## CuCo (P-6m2)
WC results
ΔEf: 0.2 eV/atom

## NbS2F (Amm2)
SevenNet-0 (machine-learned potential) results
ΔEf: -1.3 eV/atom

## CuPbP2 (I-42d)
PBE results
ΔEf: 0.1 eV/atom

## Co4ZnGa11 (P2/m)
PBE results
ΔEf: -0.3 eV/atom